Formula, Case, Theory, Remark, Result
Si(100)-(2×1):H with one H on each dimer atom, "etch step (*Si)SiF3 + HF(g) → *SiH + SiF4(g) (HF breaking the last Si-Si back bond; once the site has reacted with 2 HF), 1.18 nm² cell", ωB97M-V//r²SCAN+rVV10, not checked against measurements, "adsorption energy before reaction (negative if bound) -0.26 eV; reaction energy (from the separated reactants to the separated products) -1.46 eV; reaction energy (from the separated reactants to the adsorbed products, before desorption) -1.76 eV; desorption energy of the gaseous product 0.30 eV"
"OH-terminated a-SiO2, 4.1 OH/nm²", "etch step (*O)2SiF(OH) + H2O(g) → (*O)SiF(OH)2 + *OH (H2O breaking the Si-O back bond), at a site where one Si atom starts bonded to F at 1.59, O at 1.59, O at 1.61, O at 1.63 Å, 1.45 nm² cell", ωB97M-V//r²SCAN+rVV10, "not checked against measurements; one patch of a glass that a learned potential made; one site of one small amorphous model; the reference surface relaxed to a lower form; the surface is metastable, as it has a lower form", "adsorption energy before reaction (negative if bound) -0.77 eV; reaction energy (from the separated reactants to the product) -0.14 eV; reaction energy (from the separated reactants to the product, at the best site found) -0.47 eV"